{"formula": "Al2MnGe", "sg": "Cmcm, no. 63", "case": "spin polarisation off", "xc": "PBEsol", "energy referenced to the solution from a ferromagnetic initial guess [meV per Mn atom]": 2.04}